Simulation summary

Formula; Space group; Case; Method; Remark; Result
monoclinic HfO2; P21/c; Tc on Hf's site, charge +1, spin 1, about C1 symmetry, nucleus: Tc with 7 O at 1.93 to 2.15 Å, part of the defect and with the most spin; hybrid DFT (HSE06); -; "spin-up minus spin-down electron count in the atom's Voronoi cell 1.611 electrons; s-projected spin magnetization within the atom's PAW sphere 0.007 electrons; integrated p spin density inside the atomic PAW sphere 0.009 electrons; d-orbital spin population in the atom's PAW sphere 1.537 electrons; atomic f spin population ρf (PAW sphere) 0.001 electrons"
H-covered InN(0001); -; reaction AlCH3(g) + H* → AlH(CH3)* (insertion in a surface bond) at a surface In atom, H on three top atoms in four, 1.30 nm² cell; HSE06-D3(BJ)//r2SCAN+rVV10; "not checked against measurements; a carrier lies partly on the slab's underside"; ΔE_rxn from the separated reactants to the product -2.66 eV
amorphous In2O3; -; "O atom (bonded to 4 In; 2.94 Å from the defect) at interstitial H (charge +1; as a hydroxyl; nearest metals In at 2.5 Å, In at 2.6 Å, In at 2.6 Å, In at 3.0 Å and In at 3.4 Å)"; DFT (r2SCAN); "not checked against measurements; a learned potential made the glass; without the cell's charged background, about 0.2 eV higher per unit of positive charge; with the core hole its sign may differ"; "O 1s BE shift (initial state only) vs. mean O BE of the defect-free film 0.17 eV; defect-induced initial-state shift in the O 1s binding energy of the same atom 0.29 eV"
interstitial oxygen in amorphous indium gallium oxide (In:Ga = 1:2); -; at a site where it rests at charge 0 as a peroxide ion, with O bonded to Ga at 1.91 Å, Ga at 1.94 Å, and O bonded to Ga at 1.99 Å, Ga at 2.03 Å; hybrid DFT (HSE06); "a learned potential made the glass; not checked against measurements, and a related check on crystals missed; the RPA puts such levels lower in energy; one site in one model; includes a lasting rearrangement of the glass"; E_CBM - E(0/-2) 1.11 eV
(101)-oriented alpha-cristobalite SiO₂ with 4.9 Q3 Si-OH surface sites per nm²; -; band of the C-C stretch of CH3 bonded to C (one mode per cell) at the reacting site after the step O-MoCl4* + BEt3 → O-MoEtCl3* + BEt2Cl (earlier: MoCl5 binds at O-H and loses Cl as HCl), 1.6 nm² cell; r2SCAN+rVV10; "not checked against measurements; the product may have lower forms"; IIR per cell (E ⊥ surface) 2.3 km/mol
elementary step CHCCHCC* → CHCC* + CHC* over the Al/Ir termination of IrAl(110) after deposition of 15.6 Al atoms per nm²; -; 1.02 nm² cell; RPBE//rev-vdW-DF2; "not checked against measurements; the surface itself rearranges; the products may have a lower form, or attract"; ΔrE for separately adsorbed species 0.88 eV
amorphous In-Ga-Zn oxide (In:Ga:Zn = 1:1:2); -; "Zn atom (bonded to 3 O; to 4 O without the defect; 2.57 Å from the defect) at an O vacancy with one H 4.3 Å away (charge -1; as H on metal; the missing O was bonded to 2 In and 2 Zn; the metals nearest to the vacant site are In at 1.7 Å, Zn at 1.9 Å, Zn at 2.0 Å, Zn at 2.6 Å and Zn at 3.3 Å)"; DFT (r2SCAN); "not checked against measurements; a learned potential made the glass; it may ionize in a larger cell; metals trap two of the electrons, and in HSE06 such forms are almost never as stable as charge +1; includes a lasting rearrangement of the glass; without the cell's charged background, about 0.2 eV higher per unit of positive charge; with the core hole its sign may differ"; "Zn 1s BE shift (initial state only) vs. mean Zn BE of the defect-free film 0.67 eV; defect-induced initial-state shift in the Zn 1s binding energy of the same atom 1.00 eV"
substitutional C on a Si site at the C54 TiSi₂(001)/Ta-terminated WC-type TaN(0001) coincidence interface; -; one solute atom per 1.38 nm², matched at 7:19 surface cells, rotated by 4.2°, TaN strained by -1.2% and -1.8%, with a the shortest axis and c the longest; RPBE; "the same calculation in r2SCAN missed its lab check; an idealized interface, with no sites tried inside the TaN; a lower, rearranged form on a fracture surface isn't counted; may depend strongly on the coverage; the conductor would break within itself first"; Rice-Wang change in cleavage work per impurity atom (negative when embrittling), impurity left on the TaN side of the cleaved interface -0.83 eV
wet-etch reaction in which aqueous OH⁻ breaks the Si-Si bond of silicon modeled as a Si(SiH₃)₂(OH)-SiH₃ cluster; -; no further explicit waters, etchant at 1 mol/L, associative path; DLPNO-CCSD(T)/CBS//B3LYP-D4 plus ωB97M-V/SMD solvation; "this method missed its lab check; with so few waters the separated reactants lie too high, so the etchant seems too reactive"; "ΔG of the reactant complex vs. separated reactants (25 °C) -55.6 kJ/mol; ΔG‡(TS1) vs. separated reactants (Si–O formation + H transfer, 25 °C) 10.7 kJ/mol; free energy of intermediate 1 (adduct) at 25 °C with respect to the separated reactants -35.6 kJ/mol; Gibbs free energy of TS2 (Si–Si bond cleavage) relative to the separated reactants at 25 °C -21.2 kJ/mol; Gibbs free energy of the second intermediate (bond cleaved, new group on the central atom) relative to the separated reactants at 25 °C -43.1 kJ/mol; Gibbs free energy of TS3 (H transfer) relative to the separated reactants at 25 °C -35.9 kJ/mol"
rocksalt MgO; -; O self-interstitial, charge -2, Td symmetry, local vibrational mode: the only one, 3-fold degenerate; HSE06 at r2SCAN's lattice; its lab check passed, but had no case like this; mode frequency (harmonic) 830 cm⁻¹
sandwich of non-crystalline HfO₂ between tungsten (110) slabs enriched in oxygen by 6.2 atoms per nm²; -; "W atom (bonded to 1 N at 2.08 Å, 1 O at 2.37 Å and 6 W at 2.65 to 3.23 Å; bonded to the added N; in the electrode's outer plane) at N on O's site (1.3 Å outside the electrode's outer plane) in a stack"; DFT (r2SCAN); "one small model of the interface; the stack has a lower, rebuilt form"; q_Bader(W) in the ground state 0.48 e
clean Cu(111); -; "C atom (bonded to O and Co, and to Cu of the surface; one of 4 alike) of intact adsorbed Co2(CO)8, coverage 1.14 per nm²"; r2SCAN ΔSCF on r2SCAN+rVV10 geometries; "not checked against measurements; at best metastable, as a reacted form is lower"; "core-level C 1s binding-energy shift (relative to C bonded to O and Co in gaseous Co2(CO)8, a mean over 6 such atoms, after adding the adsorbate-free surface's work function) -3.12 eV; initial-state part of the C 1s shift (relative to C bonded to O and Co in gaseous Co2(CO)8, a mean over 6 such atoms, after adding the adsorbate-free surface's work function) -0.09 eV; final-state (screening) part of the C 1s shift (relative to C bonded to O and Co in gaseous Co2(CO)8, a mean over 6 such atoms, after adding the adsorbate-free surface's work function) -3.03 eV"